Calculated properties

[DFT (r2SCAN)] VRh5Zn4 (space group P4/mmm): bare intraband plasma frequency ħω_p = 4.64 eV, lowest of the three principal unscreened plasma energies = 3.56 eV, −ε′/ε″ (633 nm) = 0.08, fraction of incident sunlight absorbed by an opaque specimen = 39 %, luminous transmittance T_lum for a 10 nm thin film = 22 %, spectral width of the indefinite-permittivity range = 0.00 eV
[DFT (r2SCAN)] Au3GaAl2 (space group P21/m): bare intraband plasma frequency ħω_p = 5.53 eV, lowest of the three principal unscreened plasma energies = 4.40 eV, lowest plasmon energy = 13.19 eV, −ε′/ε″ (633 nm) = 0.16, fraction of incident sunlight absorbed by an opaque specimen = 33 %, luminous transmittance T_lum for a 10 nm thin film = 16 %
[DFT (r2SCAN)] La2PtZn (space group Amm2): bare intraband plasma frequency ħω_p = 3.20 eV, lowest of the three principal unscreened plasma energies = 3.11 eV, lowest plasmon energy = 12.10 eV, −ε′/ε″ (633 nm) = 0.63, fraction of incident sunlight absorbed by an opaque specimen = 39 %, luminous transmittance T_lum for a 10 nm thin film = 41 %
[DFT (r2SCAN)] ScZrRuPd (space group F-43m): bare intraband plasma frequency ħω_p = 5.23 eV, lowest plasmon energy = 11.20 eV, −ε′/ε″ (633 nm) = 0.08, fraction of incident sunlight absorbed by an opaque specimen = 42 %, luminous transmittance T_lum for a 10 nm thin film = 32 %, average imaginary part of the interband relative permittivity (800–2500 nm) = 31
[DFT (r2SCAN)] Y7Pt2Se2 (space group Imm2): bare intraband plasma frequency ħω_p = 2.03 eV, lowest of the three principal unscreened plasma energies = 0.83 eV, lowest plasmon energy = 14.21 eV, fraction of incident sunlight absorbed by an opaque specimen = 52 %, luminous transmittance T_lum for a 10 nm thin film = 40 %, spectral width of the indefinite-permittivity range = 0.00 eV
[DFT (r2SCAN)] Sr2Pd9Sn4 (space group P-3m1): bare intraband plasma frequency ħω_p = 4.99 eV, lowest of the three principal unscreened plasma energies = 3.25 eV, lowest plasmon energy = 11.46 eV, −ε′/ε″ (633 nm) = 0.76, fraction of incident sunlight absorbed by an opaque specimen = 35 %, luminous transmittance T_lum for a 10 nm thin film = 44 %
[DFT (r2SCAN)] Ba2Ag4InGe3 (space group P-4m2): bare intraband plasma frequency ħω_p = 4.44 eV, lowest of the three principal unscreened plasma energies = 3.62 eV, lowest plasmon energy = 11.26 eV, −ε′/ε″ (633 nm) = 0.69, fraction of incident sunlight absorbed by an opaque specimen = 39 %, luminous transmittance T_lum for a 10 nm thin film = 48 %
[DFT (r2SCAN)] Ba2Ca3Zn2 (space group Cmmm): bare intraband plasma frequency ħω_p = 3.05 eV, lowest of the three principal unscreened plasma energies = 2.65 eV, lowest plasmon energy = 8.52 eV, −ε′/ε″ (633 nm) = 1.0, fraction of incident sunlight absorbed by an opaque specimen = 36 %, luminous transmittance T_lum for a 10 nm thin film = 52 %
[DFT (r2SCAN)] Ba3Mg9Ag2 (space group Immm): bare intraband plasma frequency ħω_p = 3.19 eV, lowest of the three principal unscreened plasma energies = 2.87 eV, lowest plasmon energy = 9.01 eV, −ε′/ε″ (633 nm) = 1.1, fraction of incident sunlight absorbed by an opaque specimen = 28 %, luminous transmittance T_lum for a 10 nm thin film = 40 %
[DFT (r2SCAN)] ScZr2Bi (space group Cmcm): bare intraband plasma frequency ħω_p = 2.64 eV, lowest of the three principal unscreened plasma energies = 2.09 eV, lowest plasmon energy = 16.31 eV, fraction of incident sunlight absorbed by an opaque specimen = 48 %, luminous transmittance T_lum for a 10 nm thin film = 26 %, spectral width of the indefinite-permittivity range = 0.00 eV
[DFT (r2SCAN)] TiRh2Pt (space group P4/mmm): bare intraband plasma frequency ħω_p = 5.50 eV, lowest of the three principal unscreened plasma energies = 5.44 eV, lowest plasmon energy = 9.36 eV, fraction of incident sunlight absorbed by an opaque specimen = 36 %, luminous transmittance T_lum for a 10 nm thin film = 9 %, spectral width of the indefinite-permittivity range = 0.00 eV
[DFT (r2SCAN)] LaTiGe (space group I4/mmm): bare intraband plasma frequency ħω_p = 2.32 eV, lowest of the three principal unscreened plasma energies = 1.28 eV, lowest plasmon energy = 14.10 eV, fraction of incident sunlight absorbed by an opaque specimen = 53 %, luminous transmittance T_lum for a 10 nm thin film = 30 %, spectral width of the indefinite-permittivity range = 0.00 eV